Hf$_2$Se$_3$S, two-dimensional crystal by HSE03 → theoretical energy band gap 1.19 eV
WSO2 in P4/mmm by DFT (PBEsol) (remark: doubtful: the cell and its end members may not have kept one structure) → alloy formation enthalpy from the Pm$\bar{3}$m parent compounds WO$_3$ and WS$_3$ 15.27 meV/atom
trigonal ordered AlIn0.5Ga0.5O3 in P-3m1, no. 164, (10-10) face, 5.4 Å film by revPBE → valence band maximum below the vacuum level 6.06 eV
Al$_2$PAs in R3m, neutral P monovacancy, 28-atom supercell, elemental reference states by r2SCAN meta-GGA → E$_f$ 4.88 eV